DFT results

tetragonal Cs2AgUBr6 in I4/m by r2SCAN+rVV10 -> formation energy per atom -1.64 eV atom⁻¹
tetragonal IrCu2Zn5 in P4/mmm by DFT (r2SCAN) -> formation energy per atom -0.16 eV atom⁻¹
hexagonal BeO in P6_3mc by DFT (r2SCAN) -> formation energy per atom -2.97 eV atom⁻¹; vs measured: BeO (wurtzite, P63mc): formation enthalpy = -609.6 kJ/mol (298 K)
tetragonal K2ZnTe2 in P4_2/mcm by r2SCAN+rVV10 -> formation energy per atom -1.00 eV atom⁻¹
tetragonal ZrSe in I4_1md by DFT (r2SCAN) -> formation energy per atom -1.54 eV atom⁻¹
tetragonal ZnMn3Sc8O16 in P-4m2 by hybrid DFT (HSE06) -> formation energy per atom -3.18 eV atom⁻¹
orthorhombic MgSnGeO4 in Pnma, no spin by r2SCAN+rVV10 -> formation energy per atom -2.04 eV atom⁻¹
hexagonal LiLaNi in P-62m by DFT (r2SCAN) -> formation energy per atom -0.10 eV atom⁻¹
orthorhombic SrNb2O6 in Amm2 by DFT (r2SCAN) -> formation energy per atom -3.09 eV atom⁻¹
Zr(TeO3)2 in P21 by DFT (r2SCAN) -> formation energy per atom -1.95 eV atom⁻¹
monoclinic MgHf5N6 in C2/m by DFT (r2SCAN) -> formation energy per atom -1.83 eV atom⁻¹
tetragonal CsIr4Al3Ge in P4/nmm by r2SCAN+rVV10 -> formation energy per atom -0.75 eV atom⁻¹